DFT results

PBEsol+DMFT run on Co₄Nb₃TaGe₄ in P-43m, No. 215 finished: largest long-lived d-shell local moment in the paramagnetic state = 0.042 μ_B, maximum equal-time d-shell moment = 1.717 μ_B
HSE03 run on NiAs-type CuSn in P6₃/mmc, No. 194 finished: softest optical mode frequency at q = 0 (negative if unstable) = 100.6 cm^-1
PET-OMAD-S+D3(BJ) (machine-learned potential) run on Be₂SSe in P-4m2, No. 115, +1% biaxial strain in the (100) plane finished: average κL at 300 K = 96.50 W/m-K, κ_lat ⊥ c at 300 K = 109.2 W/m-K, phonon thermal conductivity along the c-axis at 300 K = 71.14 W/m-K, mean κ_lat of the monoisotopic crystal at T = 300 K = 133.0 W/m-K
hybrid DFT (HSE06) run on Al₈NiNb₂ in P4/mmm, No. 123 finished: DOS within ~0.4 eV of EF = 0.399 states/eV per atom, G_Hill = 74.23 GPa, VRH-averaged elastic modulus E = 187.0 GPa, elastic constant C11 = 223.1 GPa, elastic constant C12 = 70.46 GPa, elastic constant C13 = 94.16 GPa
DFT-PBEsol run on V₂CaBa₂O₈ in R-3m, No. 166 finished: softest optical mode frequency at q = 0 (negative if unstable) = -71.67 cm^-1, average ε∞ = 4.057, mean long-wavelength refractive index = 2.014, double refraction (ne − no) = 0.034
hybrid DFT (HSE06) run on Ir₂Zr₂Ca in Fmmm, No. 69 finished: calculated E_gap = 0.00 eV
hybrid DFT (HSE06) run on GaIn₃YN₅ in R3m, No. 160 finished: formation enthalpy = -0.29 eV atom⁻¹
Stillinger-Weber (force field) run on Zn₂Cd₄Se₂Te₃S in P1, No. 1 finished: atomic volume = 28.3 Å3/atom